First-principles data

r2SCAN + a Boltzmann size-effect model predicts that GaCu2Sr (space group R-3m, #166) (single-crystalline, (11-20) top surface, I ∥ [1-10-1], specularity parameter p = 0 at all surfaces) (remark: not checked against measurements; its bulk resistivity comes from a calculation that missed its lab check) has a square-wire resistivity at 295 K and 5 nm linewidth of 197 μΩ-cm, a square-wire resistivity at 295 K and 10 nm linewidth of 133 μΩ-cm and a square-wire resistivity at 295 K and 20 nm linewidth of 100 μΩ-cm. r2SCAN+rVV10//rev-vdW-DF2 gives the reaction CHC* → C2* + H* on Cu(111) (remark: the same calculation in rev-vdW-DF2 missed its lab check) a barrier height from the adsorbed reactant to the transition state of 1.40 eV. LAK with a full core hole on r2SCAN geometries gives an O atom (neighbours Ga at 1.85 Å (which has 4 O), Ga at 1.93 Å (5 O), In at 2.23 Å (5 O); 2.57 Å from the defect) at an O vacancy (charge 0; the missing O was bonded to 1 In, 1 Ga and 1 Zn; nearest metals Zn at 1.7 Å, In at 1.8 Å, Ga at 2.4 Å, Zn at 2.9 Å and In at 3.2 Å) in amorphous oxide with a metal composition of In:Ga:Zn = 2:1:2 (broadening of 1 eV, energy axis shifted so the ZnO peak matches experiment) (remark: not checked against measurements; a learned potential made the glass) an O K-edge absorption cross section at the 1st of 3 peaks of 1.16 Mb, a peak absorption cross section at the oxygen K edge (2nd peak out of 3) of 0.73 Mb and an oxygen K-edge X-ray absorption cross section at peak 3 of 3 of 0.49 Mb. r2SCAN with HSE06 band edges predicts that Sb on Zr's site in monoclinic ZrO2 (space group P21/c) (remark: the host's gap may be too narrow; this method missed its lab check) has an E(+/−) - E_VBM of 3.17 eV and an E_CBM - E(+/−) of 2.04 eV. r2SCAN+rVV10 gives ZrO2 (polar orthorhombic, Pca2_1) co-doped with Gd on 6.25% and Ge on 3.12% of cation sites, with charge-compensating vacancies on 1.56% of the O sublattice (0 GPa, Zr29Gd2GeO63 quasirandom supercell, single configuration) a cell volume divided by the number of cation sites of 34.28 Å^3 and a mean displacement of the anions along the polar axis from the cubic fluorite positions of 0.243 angstrom. harmonic transition-state theory on RPBE//rev-vdW-DF2 gives the reaction H2* + Cl* → HCl* + H* on Al-terminated θ-CuAl2(001) precovered with 9.6 Cl per nm² (1.46 nm² surface supercell) (remark: the surface itself rearranges; the layer has a lower arrangement that the search missed; the barrier may be too high, as the path starts above the reactants' lowest state; may include a further rebuilding of the surface) a common logarithm of the rate constant of the back reaction in s⁻¹ per site, at 300 °C and unit coverages of 1.0. r2SCAN meta-GGA gives bcc Mo Σ3 (112)[1-10] symmetric tilt grain boundary containing Sn solute (on a Mo site at a distance of 1.4 Å from the grain boundary plane, 1 solute atom per 0.73 nm² of boundary) (remark: this method missed its lab check) an E_seg vs. substitutional solute in bulk Mo (E_seg < 0: segregation favored) of -0.24 eV. B2GP-PLYP-D3(BJ)//ωB97X-D3(BJ) gives the gas-phase dissociation Ir(iPr-amd) → Ir + iPr-amd (iPr-amd: N,N'-diisopropylacetamidinato) (remark: not checked against measurements; includes a large, rough spin-orbit shift) a bond cleavage energy at 0 K of 3.49 eV. HSE06+D3(BJ) gives an S vacancy near the interface of h-BN on monolayer MoS2 (1.5 Å into the monolayer MoS2 from interface 1, total charge 0, reaction: the S vacancy + H2 → 2 H on its cations) (remark: one path at one site in one model; may include a change elsewhere in the stack; a lower spin state wasn't relaxed; not checked against measurements) a forward reaction barrier of 0.23 eV and an energy of the transition state relative to the final state of 1.10 eV. ωB97X-D3(BJ) gives the protonolysis reaction BCl3(g) + NH3(g) → BCl2NH2(g) + HCl(g) a first reactant's reacting B–Cl bond length of 1.74 angstrom, a MBO(B–Cl) for the reacting bond in the first reactant of 1.33, a B Hirshfeld charge (first reactant) of 0.16 e, a length of the reacting H–N bond in the second reactant of 1.01 angstrom and a Mayer bond order (MBO) of the reactive H–N bond in the second reactant of 1.00. B2GP-PLYP-D3(BJ)//ωB97X-D3(BJ) gives the gas-phase ion-pair formation e⁻ + Mo(NtBu)(NH2) → Mo(NtBu)⁺ + NH2⁻ + e⁻ (remark: not checked against measurements; spin-contaminated) a thermochemical onset at 0 K of 9.42 eV. rev-vdW-DF2 predicts that a 3-layer stack of H-MoTe2 in AbA BcB CaC stacking (stacking listed bottom to top, anions in uppercase, symmetric dual-gate doping, electronic temperature 300 K, fixed atomic positions) (remark: not checked against measurements; rough if the carriers fill a light pocket) has a Fermi level position with respect to the VBM for 3×10¹³ holes/cm² of -1 meV, a Fermi level position with respect to the VBM for 1×10¹³ holes/cm² of 29 meV, a Fermi level position with respect to the VBM for 0.3×10¹³ holes/cm² of 63 meV, a Fermi level (CBM set to zero) when doped with 0.3×10¹³ electrons per square centimetre of -76 meV, a Fermi level (CBM set to zero) when doped with 1×10¹³ electrons per square centimetre of -43 meV and a Fermi level (CBM set to zero) when doped with 3×10¹³ electrons per square centimetre of -9 meV. r2SCAN meta-GGA predicts that an interstitial W atom (W_i) in m-HfO2 has a shortest W–O bond length, q = +6 of 1.89 angstrom, a shortest W–O bond length, q = +5 of 1.92 angstrom, a shortest W–O bond length, q = +3 of 2.05 angstrom, a shortest W–O bond length, q = +2 of 2.07 angstrom, a shortest W–O bond length, q = +1 of 2.10 angstrom and a shortest W–O bond length, q = 0 of 2.11 angstrom. harmonic transition-state theory on optB88-vdW//rev-vdW-DF2 gives *COH → *CO + *H on Mo5Si3(110) (Si-terminated) (remark: the same calculation in rev-vdW-DF2 missed its lab check on barriers) a log10(k1/s⁻¹), forward step, T = 200 °C of 3.4, a log10(k1/s⁻¹), forward step, T = 300 °C of 5.1, a log10(k1/s⁻¹), forward step, T = 400 °C of 6.3 and a common logarithm of the rate constant of the back reaction in s⁻¹ per site, at 300 °C and unit coverages of -3.9. rev-vdW-DF2 gives 3-atom nickel cluster on an unsupported MoS2 monolayer with one out of 16 upper-layer S atoms missing (lowest-lying isomer found, unreacted with the support) (remark: the same calculation in r2SCAN+rVV10 missed its lab check; each separated part has a vacancy of its own) a cluster binding energy per atom vs. separated adatoms on the surface (positive = bound) of -0.42 eV and an energy to remove one atom from the cluster as an isolated adatom of -0.13 eV. r2SCAN+rVV10 with HSE06 band edges predicts that substitutional Cr on the In site (Cr_In) in cubic InP (space group F-43m, #216) (remark: this method missed its lab check) has an upper limit of the stable charge-state range of 1 e and a lowest stable charge state of -1 e. r2SCAN-D4//ωB97X-D3(BJ) gives the gas-phase dissociative ionization e⁻ + Ir(acac)(CO)2 → Ir(acac)(CO)⁺ + CO + 2 e⁻ (acac: acetylacetonato) (remark: not checked against measurements) a thermochemical onset at 0 K of 10.71 eV. LC-ωPBE-D3(BJ)/SMD//B3LYP-D4 predicts that the aqueous cleavage of the B-N bond of B(OH)2-NHBH2 (a cluster model of boron nitride) by water (associative reaction in pure water with 3 more waters included explicitly) (remark: this method missed its lab check; the change with temperature is unreliable; a lower path may exist) has a log10 of the Eyring rate constant per bond (s⁻¹) in pure water at 80 °C of -3.3 and a log10 of the Eyring rate constant per bond (s⁻¹) in pure water at 160 °C of -1.8. PBEsol on rescaled r2SCAN geometries gives TiSi (space group Pnma) (remark: not checked against measurements) a bulk Sharvin conductance per unit area in the [001] direction at room temperature of 0.245 ×10¹⁵ S/m². r2SCAN meta-GGA predicts that the SSSF (3,1) on (0001) in SiC (space group P63mc, #186) (4H polytype, Zhdanov notation read towards the Si face, 2% biaxial tensile strain in the plane) has an expansion normal to the fault plane of 0.001 angstrom and a −eΔφ across the fault, going toward the cation face (φ = electrostatic potential) of -0.005 eV. ωB97M-V/SMD//B3LYP-D4 with no outer waters predicts that aqueous-phase [Sn(NH2OH)(H2O)5]2+ (distorted pentagonal pyramidal, singlet, ligand bound by 1 O on N, protonated at amine N; ligand, in any protonation state: hydroxylamine) has a Wiberg bond order from Sn to the ligand's O on N of 0.50, a smallest Wiberg bond order among the Sn–OH2 bonds of 0.13 and a WBI_max(Sn–OH₂) of 0.24. CCSD(T)//ωB97X-D3(BJ) predicts that gaseous W(O)Me (name: methyloxotungsten) (remark: not checked against measurements) has a first vertical ionization energy of 7.93 eV, an ionization energy (adiabatic) of 7.49 eV, a vertical electron affinity of 1.37 eV, an adiabatic electron affinity (AEA) of 1.42 eV and a vertical detachment energy of the anion of 1.41 eV. binary-encounter-Bethe (BEB) theory on Hartree-Fock orbitals with an ωB97M-V threshold gives gaseous Ge(SiH3)3 (name: tris(silyl)germanium) (remark: not checked against measurements) a total EI cross section (50 eV) of 17.0 Å², a total EI cross section (70 eV) of 16.8 Å², a total EI cross section (100 eV) of 15.4 Å², a total EI cross section (200 eV) of 11.2 Å², a total EI cross section (500 eV) of 6.13 Å² and a total EI cross section (1000 eV) of 3.61 Å². ωB97X-D3(BJ) predicts that the reactant complex of the gas-phase oxidative addition MoHCp(CO)2 + NH3 → MoH2(NH2)Cp(CO)2 (singlet) has an entropy with respect to the infinitely separated reactants (298 K, 1 bar) of -144.7 J/(mol K) and a Hirshfeld partial charge summed over the first reactant's atoms of -0.23 e. optB88-vdW//r2SCAN+rVV10 predicts that the reaction O-H* + HfCp2Me2 → O-Hf(C5H5)2Me* + CH4 (HfCp2Me2 = bis(cyclopentadienyl)dimethylhafnium) on amorphous WO3 with 4.1 OH/nm² (model of the native oxide on W) (1.46 nm² surface unit cell) (remark: not checked against measurements; one patch of a glass that a learned potential made) has an energy of the adsorbed products relative to the separated reactants of -3.31 eV, a ΔE_rxn (separated reactants → separated products) of -3.00 eV and an E_des of the gaseous product of 0.31 eV. r2SCAN+rVV10 predicts that initially bare Al(100), after adsorbing 6.3 F per nm² (1.27 nm² cell) (remark: a rebuilt layer, which a real surface needn't reach; from a provisional projection) has an initial (pre-modification) average ICOHP of the surviving Al–Al back bonds of a lifted surface Al that gains 3 F from the added atoms of -2.58 eV and a mean ICOHP of the surviving back bonds to aluminum after modification, for a lifted surface aluminum atom bonded to 3 of the added fluorine atoms of -4.66 eV. r2SCAN + SOC predicts that Au2SrSi2 (space group I4/mmm, #139) (cell and coordinates from the r²SCAN meta-GGA) has a resistivity–mean free path product for transport along a, constant-λ approximation of 15.5 ×10⁻¹⁶ Ω m², a c-axis ρ₀λ figure of merit in the constant-mean-free-path approximation of 13.1 ×10⁻¹⁶ Ω m² and a resistivity-mean free path product ρλ in the constant-λ approximation (from the orientationally averaged conductivity) of 14.6 ×10⁻¹⁶ Ω m². HSE06 hybrid DFT gives interstitial O in amorphous In-Ga-Zn oxide (In:Ga:Zn = 2:1:3) (at a site where it rests at charge 0 as a peroxide ion, with O bonded to Zn at 1.90 Å, Zn at 2.05 Å, and O bonded to Zn at 2.08 Å, Zn at 2.12 Å, In at 2.14 Å) (remark: a learned potential made the glass; not checked against measurements, and a related check on crystals missed; one site in one model) an E(0/2−) - E_VBM of 1.29 eV. r2SCAN meta-GGA gives an O atom (bonded to 2 In and 2 Zn; 2.75 Å from the defect) at an O vacancy holding one H (charge -1; as H on metal; the missing O was bonded to 4 In; nearest metals In at 1.9 Å, In at 2.2 Å, In at 2.3 Å, In at 2.7 Å and Zn at 2.9 Å) in amorphous indium zinc oxide with an atomic In:Zn ratio of 1:2 (remark: not checked against measurements; a learned potential made the glass; it may ionize in a larger cell; metals trap two of the electrons, and in HSE06 such forms are almost never as stable as charge +1; without the cell's charged background, about 0.2 eV higher per unit of positive charge; with the core hole its sign may differ) a ΔEB(O 1s, initial state) with respect to the pristine-film O average of 0.18 eV and an initial-state chemical shift of the O 1s XPS binding energy from the same atom's defect-free value of 0.05 eV. rev-vdW-DF2 predicts that atomic H adsorbed on Ru(0001) precovered with 9.8 CO per nm² (1.02 nm² cell) has a nearest-neighbour H_ads–Ru_surf distance of 1.90 angstrom. PBEsol ΔSCF on r2SCAN+rVV10 geometries predicts that a surface Ru atom (bonded to 6 Al and 4 Ru, and to C and O of the adsorbate; 0.1 Å above the adsorbate-free surface's top heavy atom; one of 3 alike) beside intact adsorbed Mo(CO)6 on clean RuAl(110) (surface coverage 1.00 nm⁻²) (remark: its lab check passed, but had no case like this; its calibration, in a metal, may not carry over; at best metastable, as a reacted form is lower) has a Ru 3d5/2 binding energy (referenced to the Fermi level, calibrated to one measured line) of 278.95 eV. LDA on r2SCAN+rVV10 geometries gives an isolated slab with 7 metal-atom layers built from bulk ferroelectric Pca21 Hf0.5Zr0.5O2 in the (011) orientation (clean slab, c as the polar axis, Hf layers alternating with Zr layers) (remark: not checked against measurements; includes the effect of the field from its faces' net charge; it may have no barrier to the lower form; only metastable) a slab energy in excess of the bulk crystal divided by the total area of both surfaces of 1.906 J m-2 and an energy with respect to the bulk monoclinic (P21/c) phase of 680.2 meV per cation.